Within DFT (PBE), cubic CuAl3 [Pm-3m, No. 221] is found to have an average DOS within approximately ±0.2 eV of the Fermi level of 0.351 states/eV per atom and an average electron speed at the Fermi level of 12.80 10⁵ m/s.

Within DFT (PBE), the (101) surface of tetragonal PdPb2 [I4/mcm, No. 140] (film thickness 4.5 Å) (remark: doubtful) is found to have an average DOS within approximately ±0.2 eV of the Fermi level of 0.483 states/eV per atom.

Within DFT (PBE), the (010) surface of monoclinic FeNiB2 [P2_1/m, No. 11] (film thickness 6.0 Å) (remark: doubtful) is found to have an average DOS within approximately ±0.2 eV of the Fermi level of 0.505 states/eV per atom.

Within DFT (PBE), the (100) surface of D022 TiAl3 (film thickness 7.6 Å) is found to have an average DOS within approximately ±0.2 eV of the Fermi level of 0.740 states/eV per atom.

The (110) surface of TiNbCN [P4/mmm] (6.5 Å film) was studied in DFT (PBE), where its average DOS within approximately ±0.2 eV of the Fermi level equals 0.387 states/eV per atom.

hexagonal LiHg3 [P6_3/mmc, No. 194] was studied in DFT (PBEsol), where its average DOS within approximately ±0.2 eV of the Fermi level equals 0.282 states/eV per atom.

Within r2SCAN meta-GGA, the (110) surface of Ti2HfCN2 [I4/mmm] (6.6 Å film) is found to have an average DOS within approximately ±0.2 eV of the Fermi level of 0.275 states/eV per atom.

Within DFT (PBE), the (0001) surface of dhcp Al (film thickness 11.7 Å) is found to have an average DOS within approximately ±0.2 eV of the Fermi level of 0.439 states/eV per atom.

The (110) surface of rutile-type IrO2 (film thickness 9.5 Å) was studied in r²SCAN+D3(BJ), where its average DOS within approximately ±0.2 eV of the Fermi level equals 0.591 states/eV per atom.

Within r2SCAN meta-GGA, the (100) surface of tetragonal LaRhGe3 [I4mm, No. 107] (film thickness 4.5 Å) (remark: doubtful) is found to have an average DOS within approximately ±0.2 eV of the Fermi level of 0.666 states/eV per atom.

The (001) surface of cubic PdSe2 [Pa-3, No. 205] (film thickness 9.4 Å) was studied in DFT (PBEsol), where its average DOS within approximately ±0.2 eV of the Fermi level equals 0.414 states/eV per atom.

The (10-10) surface of trigonal Be2GaTi3 [P-3m1, No. 164] (film thickness 14.6 Å) was studied in DFT (PBEsol), where its average DOS within approximately ±0.2 eV of the Fermi level equals 0.987 states/eV per atom.

Within DFT-LDA, the (100) surface of rutile WO2 [P4_2/mnm, No. 136] (film thickness 4.9 Å) is found to have an average DOS within approximately ±0.2 eV of the Fermi level of 0.520 states/eV per atom.

The (110) surface of B2 CuZn (film thickness 10.3 Å) was studied in DFT (PBEsol), where its average DOS within approximately ±0.2 eV of the Fermi level equals 0.344 states/eV per atom.

cubic MoTi [Pm-3m, No. 221] was studied in DFT (PBEsol), where its average DOS within approximately ±0.2 eV of the Fermi level equals 1.669 states/eV per atom and its average electron speed at the Fermi level equals 4.375 10⁵ m/s.

orthorhombic TiMn2Sn [Ama2, No. 40] was studied in DFT (PBEsol), where its average DOS within approximately ±0.2 eV of the Fermi level equals 0.870 states/eV per atom, its DOS spin polarization near E_F equals -2.17 % and its largest on-site spin moment equals 1.691 Bohr magnetons.